Relaxed structures from a DFT study of these cases:
- C on Ga's site with added H near the interface of Si3N4 on the polar faces of GaN
- C on Ga's site near the interface of Si3N4 on the polar faces of GaN

They can include metastable forms and reference structures, such as a clean host or a free molecule. Learned potentials proposed many of the starting structures, and made any amorphous part.

A periodic cell (CGa74H22N146Si50, charge -2), relaxed in r2SCAN:
293
Lattice="11.4786 0 0 -0.4415 11.4701 0 -0.2932 -0.2245 23.9293" pbc="T T T"
H 7.278 10.26 0.015
N 10.173 1.217 0.426
N 0.041 6.623 0.527
N 9.185 4.396 0.672
N 1.695 0.413 0.824
N 6.999 1.945 0.777
N 3.842 2.7 0.839
N 0.767 3.556 0.83
N 6.142 4.96 0.768
N 2.175 8.839 0.828
N 10.548 9.618 0.78
N 4.304 11.077 0.774
N 3.066 5.755 0.85
N 8.31 7.338 0.922
N 5.271 8.059 0.89
N 7.428 10.382 1.005
Ga 8.743 2.476 1.26
Ga 9.245 10.956 1.326
Ga 6.541 0.254 1.45
Ga 0.41 1.658 1.36
Ga 5.702 3.145 1.417
Ga 10.951 4.859 1.426
Ga 4.756 6.241 1.423
Ga 1.792 7.009 1.367
Ga 10.145 7.822 1.357
Ga 0.849 10.166 1.394
Ga 3.374 0.884 1.465
Ga 2.587 4.071 1.476
Ga 7.856 5.543 1.471
Ga 3.924 9.321 1.492
Ga 7.005 8.594 1.565
N 0.366 1.703 3.337
N 8.805 2.466 3.271
N 10.977 4.793 3.343
N 1.705 7.056 3.348
N 10.118 7.813 3.312
N 9.233 10.904 3.3
N 6.545 0.165 3.399
N 3.479 0.915 3.411
N 5.664 3.222 3.372
N 2.579 3.968 3.411
N 7.886 5.514 3.383
N 4.824 6.281 3.385
N 3.92 9.334 3.409
N 0.825 10.092 3.362
N 7.012 8.581 3.463
Ga 1.688 0.413 4.014
Ga 10.102 1.198 4.01
Ga 7.027 1.96 3.98
Ga 3.911 2.699 4.042
Ga 0.811 3.466 4.013
Ga 9.221 4.225 3.995
Ga 6.114 4.992 4.028
Ga 3.034 5.771 3.995
Ga -0.04 6.562 4.021
Ga 8.363 7.3 4.025
Ga 2.131 8.829 4.03
Ga 10.541 9.611 3.993
Ga 7.473 10.396 4.022
Ga 5.239 8.05 4.062
Ga 4.357 11.126 4.063
N 7.026 1.942 5.949
N 9.231 4.21 5.944
N 1.697 0.4 5.988
N 10.109 1.16 5.978
N 3.918 2.692 5.992
N 0.827 3.444 5.969
N 6.13 4.982 5.965
N 3.042 5.749 5.954
N -0.044 6.523 5.964
N 8.356 7.291 5.958
N 5.241 8.048 5.99
N 2.145 8.831 5.978
N 10.545 9.591 5.951
N 7.476 10.371 5.971
N 4.36 11.118 6.005
Ga 6.58 0.162 6.617
Ga 3.455 0.913 6.641
Ga 8.787 2.428 6.623
Ga 5.691 3.196 6.611
Ga 2.588 3.969 6.616
Ga 10.995 4.726 6.595
Ga 7.905 5.497 6.573
Ga 4.805 6.251 6.605
Ga 1.734 7.036 6.592
Ga 10.117 7.817 6.611
Ga 7.023 8.579 6.584
Ga 3.913 9.327 6.616
Ga 0.385 1.669 6.665
Ga 0.814 10.091 6.665
Ga 9.24 10.846 6.661
N 11.015 4.705 8.546
N 7.903 5.485 8.497
N 1.755 7.029 8.531
N 10.135 7.802 8.548
N 7.017 8.585 8.511
N 6.564 0.15 8.576
N 3.449 0.91 8.603
N 8.792 2.41 8.586
N 5.681 3.184 8.564
N 2.586 3.956 8.58
N 4.815 6.234 8.55
N 3.922 9.312 8.552
N 9.255 10.8 8.637
N 0.387 1.647 8.653
N 0.819 10.067 8.652
Ga 9.225 4.23 9.143
Ga -0.023 6.518 9.095
Ga 5.269 8.033 9.136
Ga 7.013 1.929 9.214
Ga 3.912 2.695 9.227
Ga 6.16 4.968 9.172
Ga 3.044 5.741 9.198
Ga 8.351 7.289 9.15
Ga 2.173 8.799 9.225
Ga 7.463 10.346 9.214
Ga 4.339 11.095 9.182
Ga 1.71 0.365 9.318
Ga 10.094 1.107 9.294
Ga 0.842 3.434 9.268
Ga 10.566 9.512 9.413
N 0.075 6.465 11.011
N 8.295 7.31 10.995
N 9.218 4.271 11.076
N 6.166 4.936 11.125
N 3.046 5.739 11.146
N 5.269 8.001 11.067
N 4.282 11.072 11.132
N 7.005 1.931 11.19
N 3.908 2.712 11.194
N 2.277 8.769 11.173
N 7.375 10.374 11.167
N 1.743 0.358 11.33
N 10.043 1.069 11.261
N 0.834 3.429 11.284
H 10.853 7.154 11.305
N 10.918 9.29 11.523
Ga 7.053 8.529 11.645
Ga 6.47 0.137 11.735
Ga 8.792 2.501 11.746
Ga 10.973 4.776 11.662
Ga 7.915 5.638 11.684
Ga 4.84 6.219 11.691
Ga 4.018 9.246 11.738
Ga 5.686 3.201 11.782
Ga 1.751 7.021 11.792
Ga 3.512 0.937 11.858
Ga 0.336 1.602 11.911
Ga 2.609 4.005 11.922
Ga 1.114 10.018 12.061
Ga 8.963 10.864 12.167
C 10.004 9.169 12.514
H 3.913 1.21 13.519
H 0.216 1.511 13.46
N 10.011 8.12 13.49
N 6.071 0.023 13.573
N 8.913 3.025 13.591
N 10.78 5.328 13.569
N 8.147 5.91 13.625
N 5.026 6.129 13.603
N 6.956 8.364 13.576
N 1.435 7.188 13.71
N 2.945 4.301 13.795
N 4.085 8.702 13.757
N 5.552 3.186 13.854
H -0.006 4.715 14.034
N 1.626 9.851 14.009
N 8.934 0.11 14.086
H 6.523 3.399 14.103
Si 9.148 4.665 14.083
Si 8.391 7.563 14.072
H 4.304 9.647 14.111
Si -0.202 6.983 14.16
Si 5.51 7.638 14.186
Si 4.554 4.679 14.343
H 0.401 2.729 14.395
Si 5.439 1.358 14.524
Si 2.428 8.369 14.489
H 9.245 11.075 14.599
Si 6.878 11.283 14.696
Si 8.74 1.812 14.783
N 0.522 3.456 15.111
Si 2.158 3.93 15.248
N 7.135 1.474 15.317
Si 0.896 10.638 15.263
N 1.492 0.848 15.517
N 9.198 4.4 15.748
N 10.665 10.674 15.681
N 3.341 2.755 15.85
N 8.485 7.973 15.801
N 4.588 0.451 15.93
N 10.059 1.894 15.946
N -0.403 6.892 15.936
N 5.703 7.671 15.908
N 6.534 10.218 15.951
N 4.691 4.851 16.082
Si 10.602 3.511 16.152
N 2.81 8.06 16.178
Si -0.137 0.844 16.276
Si 2.988 1.197 16.301
H 9.066 5.19 16.366
N 1.939 5.292 16.37
Si 7.032 8.64 16.422
Si 9.796 7.658 16.859
Si 4.384 7.944 16.906
N 1.292 10.065 16.906
Si 5.224 10.889 16.939
H 6.364 2.059 17.026
Si 4.517 3.362 16.975
Si 0.484 5.819 17.095
Si 3.43 5.416 17.189
Si -0.361 10.24 17.304
N 11.071 4.267 17.584
Si 2.506 9.182 17.604
N 4.241 9.582 17.56
N 5.665 2.372 17.713
H 6.804 6.072 17.809
N 2.56 1.382 17.943
N 10.299 8.958 17.935
N -0.157 0.353 18
N 9.389 6.484 18.039
N 4.058 6.711 18.096
N 7.096 8.79 18.141
N 6.843 0.146 18.176
N 3.471 4.027 18.19
H 2.012 0.646 18.359
N 0.596 6.791 18.545
H 8.746 2.175 18.638
Si 7.925 6.023 18.76
Si 2.656 2.76 18.941
Si 7.365 10.386 18.874
Si 10.062 3.922 19.026
Si 5.907 1.301 19.143
N 9.644 2.242 19.111
N 8.351 4.459 19.306
Si 10.561 6.548 19.332
N 2.097 8.865 19.332
Si 10.356 0.718 19.417
N 8.97 10.703 19.498
Si 10.1 9.325 19.64
Si 6.5 8.144 19.706
Si 4.269 6.292 19.816
N 4.968 -0.04 19.942
Si 1.591 7.285 19.923
N 1.276 3.047 19.958
N 10.924 5.017 20.046
N 3.796 2.327 20.127
N 5.417 4.92 20.157
N 7.496 6.875 20.223
N 2.55 5.877 20.253
N 9.889 7.791 20.294
N 4.893 7.937 20.262
N 6.632 9.772 20.305
N 6.396 2.502 20.351
Si 7.112 4.069 20.42
N 2.137 0.333 20.505
Si 1.109 4.673 20.604
N -0.036 9.907 20.595
Si 1.712 10.078 20.583
Si 3.769 0.76 20.793
Si 4.892 3.386 20.756
Si 4.775 9.755 20.794
Si 1.124 1.613 21.049
N 10.985 0.95 21.118
H -0.392 10.726 21.106
N 0.694 7.375 21.538
Si 8.692 7.381 21.457
H 0.153 8.239 21.508
N 3.133 9.885 21.665
Si 7.253 10.111 21.909
N 8.357 0.297 22.138
N 7.367 4.314 22.158
N 0.763 4.835 22.307
N 9.543 6.035 22.345
N 8.198 8.758 22.295
N 4.521 3.64 22.415
N 5.523 10.158 22.389
H 7.57 0.825 22.538
N 4.078 0.943 22.467
Si 9.809 1.256 22.507
N 1.679 2.312 22.526
N 10.125 3.038 22.508
H 5.5 6.111 22.572
Si -0.167 6.246 22.646
Si 8.971 4.398 22.833
Si 0.381 3.356 23.042
Si 5.795 4.715 22.956
Si 4.046 10.829 22.96
Si 3.43 2.406 23.052
H 1.936 8.615 23.735
H 10.191 9.383 23.688
H 7.961 7.251 23.841
H 5.015 7.883 23.799

A periodic cell (CGa74H22N146Si50), relaxed in r2SCAN:
293
Lattice="11.4786 0 0 -0.4415 11.4701 0 -0.2932 -0.2245 23.9293" pbc="T T T"
H 7.266 10.305 0.023
N 10.164 1.234 0.448
N 0.038 6.634 0.542
N 9.188 4.41 0.688
N 6.997 1.97 0.807
N 3.844 2.717 0.842
N 0.767 3.572 0.839
N 6.137 4.986 0.769
N 2.173 8.862 0.844
N 10.545 9.641 0.794
N 4.311 11.089 0.78
N 1.691 0.437 0.85
N 3.063 5.782 0.876
N 8.311 7.362 0.932
N 5.271 8.081 0.908
N 7.425 10.406 1.014
Ga 8.743 2.506 1.258
Ga 9.238 10.978 1.328
Ga 0.408 1.686 1.365
Ga 5.696 3.178 1.416
Ga 10.955 4.881 1.425
Ga 4.757 6.266 1.43
Ga 1.786 7.034 1.375
Ga 10.141 7.845 1.357
Ga 0.848 10.188 1.4
Ga 6.536 0.275 1.452
Ga 3.381 0.904 1.458
Ga 2.588 4.091 1.473
Ga 7.852 5.567 1.467
Ga 3.923 9.342 1.507
Ga 7.006 8.619 1.569
N 0.361 1.756 3.343
N 8.801 2.519 3.278
N 10.97 4.846 3.348
N 10.111 7.858 3.321
N 9.225 10.948 3.308
N 6.54 0.202 3.407
N 3.482 0.958 3.409
N 5.659 3.274 3.377
N 2.572 4.015 3.419
N 7.879 5.563 3.39
N 4.817 6.327 3.404
N 1.693 7.099 3.363
N 3.915 9.37 3.428
N 0.823 10.133 3.374
N 7.009 8.62 3.474
Ga 1.688 0.464 3.994
Ga 10.097 1.25 3.998
Ga 7.016 2.005 3.964
Ga 3.905 2.746 4.035
Ga 0.803 3.524 4.012
Ga 9.214 4.282 3.998
Ga 6.108 5.042 4.037
Ga 3.023 5.821 4.002
Ga -0.051 6.615 4.035
Ga 8.36 7.347 4.034
Ga 2.126 8.868 4.04
Ga 10.537 9.659 3.988
Ga 7.462 10.434 4.022
Ga 5.24 8.094 4.078
Ga 4.349 11.167 4.065
N 7.008 1.997 5.934
N 10.538 9.668 5.946
N 1.694 0.48 5.964
N 10.097 1.243 5.958
N 3.904 2.763 5.985
N 0.803 3.535 5.972
N 9.215 4.296 5.954
N 6.122 5.052 5.982
N 3.013 5.829 5.973
N -0.073 6.603 5.985
N 8.357 7.361 5.978
N 5.243 8.109 6.017
N 2.133 8.882 5.992
N 7.459 10.418 5.976
N 4.346 11.171 6.009
Ga 6.566 0.217 6.607
Ga 3.452 0.983 6.629
Ga 0.382 1.748 6.635
Ga 8.763 2.507 6.589
Ga 5.678 3.258 6.598
Ga 2.576 4.04 6.612
Ga 10.976 4.814 6.624
Ga 7.89 5.578 6.595
Ga 4.781 6.314 6.617
Ga 1.693 7.1 6.635
Ga 10.11 7.911 6.635
Ga 7.024 8.629 6.617
Ga 3.9 9.381 6.626
Ga 0.818 10.176 6.634
Ga 9.224 10.932 6.62
N 8.75 2.514 8.534
N 5.674 3.257 8.549
N 7.886 5.604 8.543
N 6.556 0.197 8.568
N 3.463 0.992 8.581
N 0.393 1.751 8.606
N 2.573 4.039 8.57
N 10.978 4.829 8.589
N 4.772 6.304 8.565
N 1.663 7.103 8.598
N 10.12 7.976 8.588
N 7.035 8.615 8.581
N 3.903 9.361 8.566
N 0.844 10.188 8.59
N 9.219 10.944 8.564
Ga 9.188 4.301 9.148
Ga 10.085 1.254 9.206
Ga 6.991 1.986 9.192
Ga 3.903 2.776 9.22
Ga 6.123 5.039 9.163
Ga 2.988 5.822 9.214
Ga -0.126 6.65 9.221
Ga 8.405 7.369 9.201
Ga 5.25 8.091 9.156
Ga 2.131 8.888 9.231
Ga 7.47 10.413 9.197
Ga 4.324 11.153 9.178
Ga 1.725 0.475 9.305
Ga 0.828 3.535 9.251
Ga 10.576 9.771 9.355
N 10.043 1.325 11.131
N 9.149 4.306 11.067
N 6.113 5.006 11.111
N 5.31 8.044 11.089
N 4.29 11.092 11.114
N 6.967 1.952 11.159
N 3.903 2.808 11.176
N 0.819 3.546 11.242
N 2.925 5.849 11.159
N -0.345 6.65 11.205
N 8.571 7.27 11.183
N 2.141 8.853 11.184
N 7.476 10.388 11.163
N 1.803 0.514 11.286
N 10.68 10.124 11.25
H 10.229 8.507 11.503
Ga 6.497 0.131 11.711
Ga 8.734 2.552 11.717
Ga 10.901 4.792 11.684
Ga 4.755 6.268 11.706
Ga 7.095 8.581 11.714
Ga 3.95 9.275 11.749
Ga 0.351 1.709 11.843
Ga 5.669 3.232 11.787
Ga 7.843 5.554 11.757
Ga 1.565 7.111 11.815
C 9.97 7.5 11.791
Ga 3.55 1.01 11.853
Ga 2.581 4.078 11.929
Ga 9.174 11.057 11.865
Ga 0.943 10.179 11.999
N 9.937 7.594 13.319
H 0.189 1.518 13.382
N 6.101 -0.055 13.533
H 3.926 1.177 13.466
N 8.918 2.917 13.571
N 10.773 5.115 13.608
N 4.975 6.087 13.595
N 6.972 8.232 13.571
N 8.011 5.692 13.679
N 1.381 7.113 13.729
N 4.055 8.66 13.735
N 2.938 4.247 13.8
N 9.018 -0.011 13.944
N 5.579 3.136 13.856
H -0.05 4.442 14.036
N 1.584 9.805 13.957
H 6.545 3.378 14.104
Si 9.114 4.519 14.119
Si 8.368 7.346 14.083
H 4.258 9.598 14.118
Si -0.232 6.761 14.19
Si 5.48 7.585 14.183
Si 4.547 4.626 14.349
Si 5.537 1.289 14.524
H 0.446 2.613 14.47
Si 2.378 8.32 14.473
H 9.316 10.954 14.478
Si 6.949 11.166 14.612
Si 8.809 1.685 14.728
N 0.548 3.353 15.172
Si 0.907 10.579 15.248
N 7.215 1.352 15.264
Si 2.17 3.873 15.268
N 1.52 0.786 15.501
N 10.68 10.613 15.669
N 3.368 2.71 15.845
N 9.19 4.287 15.783
N 8.514 7.879 15.767
N 4.638 0.416 15.894
N 10.081 1.803 15.921
N -0.408 6.784 15.949
N 5.711 7.621 15.892
N 6.588 10.151 15.91
N 4.703 4.81 16.079
Si 10.607 3.422 16.19
N 2.814 8.017 16.157
Si -0.106 0.777 16.271
Si 3.017 1.149 16.283
H 9.046 5.084 16.389
N 1.948 5.237 16.381
Si 7.06 8.572 16.402
Si 9.807 7.577 16.861
Si 4.388 7.901 16.888
N 1.302 10.008 16.892
Si 5.271 10.84 16.903
H 6.403 2.022 17.035
Si 4.537 3.319 16.975
Si 0.493 5.744 17.119
Si 3.442 5.372 17.192
Si -0.35 10.177 17.292
N 4.261 9.546 17.524
N 11.077 4.202 17.608
Si 2.523 9.142 17.594
N 5.693 2.332 17.706
H 6.809 6.019 17.824
N 2.59 1.333 17.931
N 10.302 8.897 17.919
N -0.137 0.294 17.997
N 9.392 6.425 18.052
N 4.066 6.675 18.089
N 7.114 8.741 18.124
N 6.858 0.096 18.157
N 3.492 3.982 18.189
H 2.041 0.594 18.343
H 8.756 2.126 18.645
N 0.601 6.743 18.553
Si 7.929 5.973 18.777
Si 2.668 2.715 18.936
Si 7.382 10.339 18.859
Si 10.07 3.873 19.05
Si 5.925 1.255 19.138
N 9.656 2.191 19.113
N 8.363 4.413 19.33
Si 10.565 6.502 19.342
N 2.114 8.832 19.328
Si 10.372 0.667 19.413
N 8.984 10.656 19.492
Si 10.112 9.279 19.627
Si 6.509 8.106 19.698
Si 4.279 6.26 19.813
N 4.982 -0.075 19.944
Si 1.602 7.253 19.923
N 1.291 3.013 19.962
N 3.804 2.293 20.13
N 10.933 4.976 20.064
N 5.429 4.887 20.16
N 7.504 6.842 20.231
N 2.561 5.845 20.255
N 9.899 7.753 20.296
N 4.901 7.908 20.255
N 6.646 9.735 20.298
N 6.403 2.461 20.356
Si 7.12 4.027 20.432
N 2.146 0.305 20.513
Si 1.125 4.642 20.607
N -0.024 9.874 20.577
Si 1.724 10.049 20.576
Si 3.781 0.729 20.796
Si 4.899 3.354 20.753
Si 4.787 9.723 20.792
N 10.992 0.921 21.135
Si 1.133 1.585 21.057
H -0.386 10.684 21.097
N 0.705 7.357 21.547
Si 8.699 7.356 21.458
H 0.164 8.221 21.505
N 3.146 9.864 21.669
Si 7.267 10.078 21.903
N 8.37 0.27 22.144
N 7.368 4.292 22.172
N 0.776 4.822 22.317
N 8.212 8.731 22.307
N 4.527 3.626 22.415
N 9.551 6.018 22.358
N 5.538 10.134 22.393
H 7.568 0.806 22.498
N 4.084 0.928 22.474
Si 9.808 1.249 22.501
N 1.679 2.293 22.54
N 10.125 3.026 22.521
H 5.5 6.113 22.561
Si -0.158 6.233 22.645
Si 8.973 4.39 22.838
Si 5.792 4.717 22.946
Si 3.435 2.397 23.048
Si 0.386 3.347 23.045
Si 4.061 10.816 22.956
H 10.186 9.403 23.702
H 7.965 7.291 23.85
H 5.015 7.911 23.817
H 1.939 8.638 23.751

A periodic cell (CGa74H22N146Si50, charge +1, net moment 1 μB), relaxed in r2SCAN:
293
Lattice="11.4786 0 0 -0.4415 11.4701 0 -0.2932 -0.2245 23.9293" pbc="T T T"
H 7.261 10.303 0.025
N 10.162 1.234 0.449
N 0.036 6.633 0.543
N 9.187 4.408 0.689
N 6.996 1.969 0.812
N 3.843 2.716 0.843
N 0.766 3.571 0.84
N 6.135 4.985 0.771
N 2.172 8.861 0.846
N 10.544 9.64 0.796
N 4.31 11.088 0.782
N 1.69 0.436 0.856
N 3.061 5.781 0.881
N 8.309 7.36 0.934
N 5.269 8.081 0.91
N 7.424 10.405 1.016
Ga 8.742 2.505 1.256
Ga 9.236 10.977 1.325
Ga 0.406 1.685 1.363
Ga 5.695 3.177 1.415
Ga 10.954 4.88 1.423
Ga 4.756 6.265 1.429
Ga 1.785 7.033 1.373
Ga 10.14 7.843 1.354
Ga 0.846 10.187 1.398
Ga 6.534 0.273 1.452
Ga 3.381 0.903 1.457
Ga 2.586 4.088 1.472
Ga 7.85 5.565 1.466
Ga 3.922 9.34 1.507
Ga 7.004 8.618 1.569
N 0.359 1.753 3.346
N 8.799 2.516 3.281
N 10.967 4.843 3.349
N 10.108 7.856 3.323
N 9.222 10.945 3.31
N 6.538 0.199 3.411
N 3.48 0.955 3.412
N 5.657 3.271 3.38
N 2.57 4.012 3.421
N 7.877 5.559 3.392
N 4.816 6.325 3.407
N 1.691 7.098 3.366
N 3.913 9.368 3.431
N 0.821 10.13 3.377
N 7.007 8.618 3.477
Ga 1.686 0.462 3.989
Ga 10.094 1.247 3.994
Ga 7.014 2.002 3.959
Ga 3.903 2.744 4.031
Ga 0.801 3.522 4.007
Ga 9.212 4.279 3.995
Ga 6.106 5.039 4.033
Ga 3.021 5.818 3.996
Ga -0.052 6.611 4.028
Ga 8.356 7.343 4.028
Ga 2.123 8.866 4.038
Ga 10.534 9.657 3.982
Ga 7.46 10.431 4.019
Ga 5.237 8.091 4.076
Ga 4.347 11.164 4.063
N 7.006 1.993 5.937
N 10.534 9.664 5.948
N 1.691 0.474 5.967
N 10.094 1.237 5.963
N 3.901 2.758 5.986
N 0.801 3.532 5.973
N 9.213 4.292 5.958
N 6.119 5.048 5.984
N 3.01 5.826 5.974
N -0.074 6.598 5.985
N 8.351 7.355 5.979
N 5.241 8.106 6.021
N 2.129 8.879 5.998
N 7.457 10.414 5.982
N 4.344 11.166 6.011
Ga 6.562 0.214 6.602
Ga 3.45 0.979 6.621
Ga 0.38 1.746 6.624
Ga 8.76 2.502 6.584
Ga 5.675 3.252 6.592
Ga 2.575 4.037 6.604
Ga 10.974 4.809 6.616
Ga 7.886 5.572 6.589
Ga 4.778 6.31 6.61
Ga 1.691 7.096 6.629
Ga 10.105 7.902 6.611
Ga 7.02 8.625 6.612
Ga 3.898 9.378 6.621
Ga 0.814 10.171 6.625
Ga 9.22 10.928 6.613
N 8.75 2.506 8.539
N 5.67 3.249 8.548
N 7.883 5.597 8.546
N 6.553 0.191 8.571
N 3.458 0.983 8.581
N 0.39 1.749 8.604
N 2.572 4.035 8.567
N 10.977 4.827 8.592
N 4.768 6.299 8.564
N 1.658 7.1 8.603
N 10.114 7.963 8.574
N 7.035 8.61 8.588
N 3.898 9.355 8.567
N 0.827 10.18 8.603
N 9.22 10.934 8.578
Ga 9.187 4.296 9.139
Ga 5.245 8.084 9.149
Ga 10.086 1.252 9.195
Ga 6.987 1.982 9.187
Ga 3.899 2.769 9.214
Ga 0.831 3.532 9.241
Ga 6.115 5.03 9.157
Ga 2.987 5.816 9.208
Ga -0.129 6.644 9.204
Ga 8.4 7.36 9.185
Ga 2.13 8.882 9.228
Ga 7.461 10.409 9.197
Ga 4.32 11.148 9.175
Ga 1.721 0.475 9.285
Ga 10.56 9.734 9.297
N 10.064 1.282 11.133
N 9.159 4.305 11.063
N 6.105 4.993 11.109
N 5.311 8.035 11.085
N 4.277 11.087 11.113
N 6.975 1.948 11.158
N 3.891 2.787 11.171
N 0.824 3.541 11.238
N 2.921 5.845 11.156
N -0.369 6.702 11.207
N 8.615 7.295 11.181
N 2.14 8.848 11.186
N 7.467 10.386 11.171
N 1.753 0.478 11.273
N 10.621 9.957 11.339
H 10.354 8.995 11.627
Ga 6.477 0.137 11.713
Ga 8.745 2.544 11.708
Ga 10.911 4.793 11.674
Ga 7.834 5.543 11.747
Ga 4.754 6.261 11.707
Ga 7.083 8.582 11.715
Ga 3.958 9.27 11.748
Ga 5.659 3.215 11.784
Ga 1.582 7.107 11.821
C 9.938 7.364 11.828
Ga 3.519 0.994 11.86
Ga 0.355 1.723 11.856
Ga 2.588 4.071 11.932
Ga 9.12 11.079 11.91
Ga 0.995 10.175 12.037
N 9.944 7.599 13.271
H 3.829 1.141 13.45
H 0.199 1.51 13.389
N 6.102 -0.029 13.539
N 8.935 2.918 13.558
N 10.783 5.126 13.594
N 4.985 6.085 13.594
N 6.972 8.233 13.566
N 8.032 5.701 13.661
N 1.387 7.119 13.727
N 4.059 8.663 13.732
N 2.941 4.255 13.798
N 9.028 -0.016 13.94
N 5.575 3.125 13.859
H -0.038 4.453 14.03
N 1.582 9.805 13.957
H 6.544 3.372 14.095
Si 9.127 4.522 14.109
Si 8.362 7.351 14.085
H 4.263 9.6 14.119
Si -0.215 6.757 14.197
Si 5.481 7.584 14.187
Si 4.547 4.627 14.355
H 0.455 2.617 14.47
Si 2.388 8.321 14.481
H 9.325 10.956 14.492
Si 5.569 1.306 14.558
Si 6.953 11.171 14.614
Si 8.825 1.696 14.73
N 0.55 3.367 15.16
N 7.239 1.358 15.272
Si 2.174 3.88 15.269
Si 0.91 10.585 15.254
N 1.526 0.791 15.499
N 10.682 10.618 15.664
N 3.372 2.718 15.842
N 9.196 4.289 15.77
N 8.523 7.891 15.755
N 4.649 0.43 15.896
N 10.095 1.807 15.915
N -0.407 6.79 15.942
N 5.717 7.627 15.891
N 6.592 10.156 15.907
N 4.706 4.816 16.08
Si 10.615 3.428 16.187
N 2.819 8.021 16.154
Si -0.098 0.78 16.278
Si 3.023 1.158 16.284
H 9.039 5.079 16.383
N 1.95 5.246 16.376
Si 7.064 8.579 16.404
Si 9.809 7.581 16.862
Si 4.394 7.904 16.892
N 1.303 10.005 16.886
Si 5.276 10.846 16.912
Si 4.538 3.326 16.98
H 6.42 2.043 17.054
Si 0.496 5.746 17.123
Si 3.442 5.378 17.195
Si -0.35 10.178 17.293
N 4.262 9.551 17.519
N 11.08 4.207 17.604
Si 2.525 9.146 17.599
N 5.695 2.341 17.712
H 6.811 6.019 17.819
N 2.593 1.338 17.928
N 10.3 8.899 17.916
N -0.133 0.295 17.995
N 9.392 6.424 18.045
N 4.068 6.681 18.089
N 7.117 8.745 18.122
N 6.858 0.101 18.158
N 3.489 3.987 18.188
H 2.057 0.594 18.348
N 0.601 6.749 18.548
H 8.746 2.129 18.67
Si 7.929 5.973 18.775
Si 2.671 2.717 18.939
Si 7.384 10.344 18.862
Si 5.92 1.259 19.145
N 9.662 2.193 19.106
Si 10.072 3.875 19.051
N 8.365 4.414 19.328
Si 10.565 6.503 19.34
N 2.114 8.835 19.326
Si 10.374 0.67 19.416
N 8.987 10.659 19.488
Si 10.111 9.28 19.628
Si 6.511 8.108 19.699
Si 4.281 6.262 19.817
N 4.982 -0.076 19.944
Si 1.602 7.256 19.924
N 1.295 3.015 19.963
N 3.814 2.29 20.122
N 10.936 4.978 20.06
N 5.429 4.888 20.159
N 7.505 6.843 20.227
N 2.561 5.848 20.252
N 9.897 7.753 20.292
N 4.902 7.91 20.254
N 6.648 9.736 20.297
N 6.408 2.463 20.36
Si 7.121 4.03 20.434
N 2.147 0.307 20.509
Si 1.128 4.644 20.609
N -0.024 9.875 20.575
Si 1.724 10.051 20.578
Si 3.782 0.728 20.797
Si 4.902 3.355 20.756
Si 4.788 9.723 20.795
N 10.993 0.922 21.134
Si 1.134 1.586 21.059
H -0.386 10.686 21.095
N 0.703 7.358 21.544
Si 8.7 7.355 21.458
H 0.162 8.222 21.503
N 3.146 9.865 21.669
Si 7.268 10.079 21.904
N 8.371 0.27 22.143
N 7.367 4.296 22.173
N 0.777 4.823 22.318
N 8.213 8.73 22.307
N 4.525 3.627 22.415
N 9.552 6.018 22.357
N 5.539 10.134 22.393
H 7.568 0.808 22.491
N 4.084 0.929 22.474
Si 9.807 1.25 22.501
N 1.68 2.293 22.541
N 10.125 3.026 22.52
H 5.497 6.115 22.563
Si -0.159 6.233 22.644
Si 8.973 4.39 22.838
Si 5.791 4.719 22.947
Si 3.435 2.398 23.05
Si 0.386 3.347 23.045
Si 4.061 10.816 22.957
H 10.185 9.402 23.703
H 5.013 7.909 23.82
H 1.938 8.638 23.753
H 7.963 7.289 23.852
